Within rev-vdW-DF2, an ordered monolayer of the phosphonic acid C10H6F17O3P (R-PO(OH)2 → RPO3H* + ½ H2, R = 1H,1H,2H,2H-perfluorodecyl) on Cu(111) (clean surface) (grafting density 2.6 molecules/nm², 1 per simulation cell) (remark: this kind of calculation missed its lab check; such changes were mostly too negative) is found to have a work-function modification Δϕ due to the coating of -0.88 eV.